formula & system & theory & remark & result \\
\hline
gas-phase dissociation Ta(NtBu)(NMe2)3⁺ → Ta(NtBu)(NMe2)2 + NMe2⁺ & - & ωB97M-V//ωB97X-D3(BJ) & not checked against measurements; a ground state's spin is unsure; the ion is taken intact, though it has a lower isomer & dissociation energy D_0 5.71 eV \\
hydroxylated α-Al2O3(0001) surface (15.3 bridging OH nm⁻²) & reaction O-H* + Mo(NtBu)2(NMe2)2 → O-Mo(NtBu)2(NMe2)* + HNMe2 (first ligand exchange), surface supercell of 1.37 nm² & r²SCAN+rVV10 & - & d(H–N) at the TS (bond formed) 1.28 Å; d(Mo–O) at the TS (bond formed) 2.21 Å; TS bond length of the O–H bond that is cleaved 1.20 Å; TS bond length of the Mo–N bond that is cleaved 2.19 Å; lower bound on the magnitude of the imaginary frequency at the transition state 599 1/cm \\
polar orthorhombic (Pca21) ZrO2 with Co on 6.25% of the cation sites and compensating vacancies on 3.12% of the O sites & stress-free, one quasi-random Zr30Co2O62 cell, single domain, axis 1 the long one and 3 along the polarization as counted from fluorite & r²SCAN & not checked against measurements & d33 -0.9 pm/V; d31 -3.8 pm/V; d32 -3.6 pm/V; d15 -3.9 pm/V; d24 8.4 pm/V; d33,f (clamped film, along c) -3.12 pm/V \\
clean Si(100)-p(2×2) with buckled dimers & C atom (bonded to 2 F and C, and to Si of the surface; one of 2 alike) of intact adsorbed hexafluorobutadiene, adsorption density 0.85 nm⁻² & r²SCAN on r²SCAN+rVV10 geometries & - & ground-state q_Bader(C) 0.62 e; Bader charge on core-ionised C, counting the hole's positive charge 0.05 e; increase in the adsorbate's Bader electron population with the core hole (an overestimate of the charge transfer) 0.45 \\